Ag4Ge2HgS7 (Cc, no. 9), I substituting for S (I(S)) (site 2 of 7), 1/14 substitution; DFT-HSE06 (remark: doubtful); theoretical widest DOS gap near the Fermi level E_F 0.955 eV
AlFeLi2O4 (Pmn21, no. 31), neutral vacancy on the Li sublattice (V(Li)), calculated in a cell of 32 atoms; WC; theoretical widest DOS gap near the Fermi level E_F 1.181 eV; theoretical ε(lowest unoccupied) − ε(highest occupied) 0.000 eV
matlockite-type yttrium oxychloride, N substituting for O (N(O)), 1/8 substitution; DFT-r2SCAN; theoretical widest DOS gap near the Fermi level E_F 3.560 eV; theoretical ε(lowest unoccupied) − ε(highest occupied) 1.121 eV
BaFeLa2S5 (I4/mcm, no. 140), neutral vacancy on the Ba sublattice (V(Ba)), calculated in a cell of 36 atoms; DFT-HSE06; theoretical widest DOS gap near the Fermi level E_F 0.296 eV; total magnetic moment per cell 18 Bohr magnetons; largest local spin magnetic moment μ_spin 3.674 Bohr magnetons